First-principles data

Compound; Symmetry; Functional; Mean imaginary dielectric constant ε₂ due to interband transitions at wavelengths of 800 to 2500 nm
Cu4Zn4Ga; I4/mmm, no. 139; r2SCAN; 17